Computed values

r²SCAN+U gives rhombohedral VTiSc2O6 (space group #146) a vibrational free energy (50 K) of 69 meV/atom, a vibrational free energy (100 K) of 68 meV/atom, a vibrational free energy (200 K) of 62 meV/atom, a vibrational free energy (298 K) of 49 meV/atom, a vibrational free energy (600 K) of -27 meV/atom and a vibrational free energy (1000 K) of -184 meV/atom.

r²SCAN+U gives CaMn2F6 (space group P42/mnm) a mean on site force constant (Ca) of 164 N/m, a mean on site force constant (Mn) of 159 N/m and a mean on site force constant (F) of 89 N/m.

r2SCAN gives Y2BeO4 (space group Pnma) a highest polar longitudinal frequency of 1091 cm-1.

HSE06 + SOC gives monoclinic SnCdCu2TeSe3 (space group #8) a undoped carriers of each sign (300 K) of 8.8e+13 per cm³, a undoped carriers of each sign (600 K) of 5.4e+16 per cm³ and a undoped carriers of each sign (900 K) of 7e+17 per cm³.

r2SCAN predicts that MgV2O6 (space group C2/c) (at 300 K) has a frequency below which heat is carried in 100 nm grains (50%) of 102 cm-1 and a frequency below which heat is carried in 100 nm grains (90%) of 703 cm-1.

r2SCAN gives triclinic Ba2P2TeO9 (space group #2) (at T = 600 K) a lattice thermal conductivity of 0.91 W/(m K), an isotopically pure lattice thermal conductivity of 0.91 W/(m K), a lattice thermal conductivity in 100 nm grains of 0.84 W/(m K), a lattice thermal diffusivity of 0.38 mm²/s, an isochoric heat capacity of 2.39 MJ/(m³ K) and a heat capacity weighted anharmonic linewidth percent of frequency of 8.0.

HSE06 + SOC predicts that electrons in beta-PbO2 (space group P42/mnm) has a Seebeck coefficient at 600 K (doping 1e+18 per cm³) of -38 μV/K, a Seebeck coefficient at 600 K (doping 1e+19 per cm³) of -62 μV/K and a Seebeck coefficient at 600 K (doping 1e+20 per cm³) of -43 μV/K.

r²SCAN + SOC gives tetragonal TaSiAs (space group #129) (remark: The undoped crystal's own electrons and holes change the coefficient by 10 μV/K or more up to 10²¹ per cm³ at 300 K, up to 10²¹ at 600 K and up to 10²¹ at 900 K, and the second set's often at heavier doping and lower temperature too. Those values hang on the overlap, and on giving electrons and holes the same relaxation time. r2SCAN can close a real gap. HSE06 gives these bands no gap) a undoped Seebeck coefficient with scattering by density of states (300 K) of -3 μV/K, a undoped Seebeck coefficient with scattering by density of states (600 K) of -4 μV/K and a undoped Seebeck coefficient with scattering by density of states (900 K) of -2 μV/K.